Simulation summary

Formula, System, Functional, Remark, Result
"a-InGaZnO4 (low density, 5.53 g/cc)", "Zn atom (bonded to 5 O; 3.64 Å from the defect) at interstitial H (charge -1; as a hydroxyl; nearest metals Ga at 2.4 Å, Zn at 2.5 Å, In at 3.1 Å, Ga at 3.4 Å and Zn at 3.6 Å)", r2SCAN, "not checked against measurements; a learned potential made the glass; metals trap two of the electrons, and in HSE06 such forms are almost never as stable as charge +1; includes a lasting rearrangement of the glass; without the cell's charged background, about 0.2 eV higher per unit of positive charge; with the core hole its sign may differ", initial-state contribution to the Zn 1s binding energy shift from the average over Zn atoms in the defect-free film -0.18 eV; initial-state Zn 1s core-level binding energy shift relative to the same atom in the defect-free structure 0.01 eV
interstitial carbon within the layer of free-standing single-layer 1T-HfS2, -, rev-vdW-DF2, the same atoms are lower as another defect; not checked against measurements, formation energy when neutral (from graphite) 3.90 eV